Computed values

Formula	Case	Theory	Remark	¹⁷O quadrupolar coupling constant C_Q [MHz]	EFG asymmetry parameter η
amorphous InGaZnO<sub>4</sub> (a-InGaZnO<sub>4</sub>)	O atom (neighbours Ga at 1.90 Å (which has 4 O), Zn at 2.14 Å (4 O), In at 2.18 Å (4 O), Zn at 2.22 Å (4 O); 2.51 Å from the defect) at an O vacancy (charge +2; the missing O was bonded to 1 Ga and 3 Zn; nearest metals Zn at 2.1 Å, Zn at 2.1 Å, Ga at 2.1 Å, Zn at 2.3 Å and Ga at 3.1 Å)	LAK on r2SCAN geometries	such values missed their lab check; a learned potential made the glass; the sign means little, as η is near 1	-2.39	0.92